With HSE, we obtain for V3Ag2 in I4/mmm an incompressibility of 125 GPa.